compound & symmetry & system & functional & result & lab value \\
\hline
(111)-oriented fcc cobalt surface & - & 16.0 Å slab & PBE & magnetic moment 1.6 μB per atom & - \\
beta-GaSe & P63/mmc & sheet, 3 layers & LDA & electron affinity 4.3 eV & GaSe (phase not stated): electron affinity 3.35 eV \\